Calculated properties

| Formula | Space group | Functional | Result |
|---|---|---|---|
| Hf6PSn2 | No. 189 | r2SCAN meta-GGA | 5d orbital population per Hf atom (occupied states) 3.1; band center ε_5d − EF of occupied Hf states -2.11 eV; 5s orbital population per Sn atom (occupied states) 1.2; band center ε_5s − EF of occupied Sn states -8.42 eV; 5p orbital population per Sn atom (occupied states) 3.0; band center ε_5p − EF of occupied Sn states -3.17 eV |
| AlMn | No. 62 | r2SCAN meta-GGA | stiffness matrix element C44 54.4 GPa; stiffness matrix element C55 43.6 GPa; stiffness matrix element C66 97.7 GPa |
| LaLiNp2O8 | No. 65 | r2SCAN shifted to the HSE06 gap | static refractive index n(0) 2.07; ion-clamped dielectric constant 4.29; refractive index at 589 nm 2.13; long-wavelength Δn 0.311; birefringence (λ = 589 nm) 0.356; Abbe number Vd 24 |
| Cu6LuO8 | No. 225 | r2SCAN meta-GGA | G 44.8 GPa; modulus of elasticity in tension 122 GPa; Poisson's ratio 0.36; volumetric mass density 5.86 g/cm3; bulk modulus 147 GPa; universal anisotropic index 0.06 |
| B2FeMo | No. 38 | r2SCAN meta-GGA | mean Mo Bader volume 12.2 Å3; mean Fe Bader volume 9.4 Å3; mean B Bader volume 7.9 Å3 |
| Al2Se6Zn3 | No. 146 | HSE06 hybrid DFT | calculated minimum vertical gap between the valence and conduction bands 2.85 eV; calculated E_gap with SO coupling 2.78 eV |
| CaAu2Ga2 | I4/mmm | r2SCAN meta-GGA | stiffness matrix element C11 90.0 GPa; stiffness matrix element C12 66.7 GPa; stiffness matrix element C13 81.2 GPa; stiffness matrix element C33 117 GPa; stiffness matrix element C44 23.9 GPa; stiffness matrix element C66 20.3 GPa |
| Ca2Ir4MgP3 | No. 115 | r2SCAN meta-GGA | L* (CIELAB colour) 77; redness (a*) -1; colour coordinate b* 2; CIELAB chroma C* 2 |